Q: What does r2SCAN give for intermetallic CaTi2Rh2 (I4/mmm)?
A: The resistivity times mean free path along worst axis is 17.7 ×10⁻¹⁶ Ω m².

Task: estimate the r2SCAN result for La2YZnO (P4/mmm).
Answer: resistivity times mean free path along worst axis 14.6 ×10⁻¹⁶ Ω m²

Task: estimate the r2SCAN result for Zr2Rh5Ga (Pbam).
Answer: resistivity times mean free path along worst axis 25.6 ×10⁻¹⁶ Ω m²

Task: estimate the r2SCAN result for La2ScGe2 (lanthanum scandium germanide) (P4/mbm).
Answer: resistivity times mean free path along worst axis 52.0 ×10⁻¹⁶ Ω m² and spin polarisation of current 17 %

Q: What does r2SCAN give for La3Ni4P4 (lanthanum nickel phosphide) (Immm)?
A: The resistivity times mean free path along worst axis is 92.8 ×10⁻¹⁶ Ω m².

Q: What does r2SCAN give for ScNi6Ge4 (scandium nickel germanide) (P-6m2)?
A: The resistivity times mean free path along worst axis is 22.9 ×10⁻¹⁶ Ω m².

Task: estimate the r2SCAN result for LaRh2In4 (Pnma).
Answer: resistivity times mean free path along worst axis 32.9 ×10⁻¹⁶ Ω m²

Q: What does r2SCAN give for intermetallic ZrCu (P2_1/m)?
A: The resistivity times mean free path along worst axis is 19.9 ×10⁻¹⁶ Ω m².

Q: What does r2SCAN give for YZn3Ga2 (C2/m)?
A: The resistivity times mean free path along worst axis is 27.4 ×10⁻¹⁶ Ω m².

Q: What does r2SCAN give for intermetallic Pu3Au4Al2 (C2/m)?
A: The resistivity times mean free path along worst axis is 48.5 ×10⁻¹⁶ Ω m².

Task: estimate the r²SCAN+rVV10 result for La3AsS2 (Immm).
Answer: resistivity times mean free path along worst axis 17.1 ×10⁻¹⁶ Ω m²

Task: estimate the r2SCAN result for CaZrPt2As2 (P63/mmc).
Answer: resistivity times mean free path along worst axis 25.7 ×10⁻¹⁶ Ω m²

Q: What does r2SCAN give for CaRh2In3 (Cmcm)?
A: The resistivity times mean free path along worst axis is 28.7 ×10⁻¹⁶ Ω m².

Q: What does r2SCAN give for Ag6ZnAl2 (C2/c)?
A: The resistivity times mean free path along worst axis is 13.3 ×10⁻¹⁶ Ω m².

Task: estimate the r2SCAN result for La3NiC4 (C2/m).
Answer: resistivity times mean free path along worst axis 22.7 ×10⁻¹⁶ Ω m²

Task: estimate the r2SCAN result for intermetallic SrPd2In2 (I4/mmm).
Answer: resistivity times mean free path along worst axis 87.7 ×10⁻¹⁶ Ω m²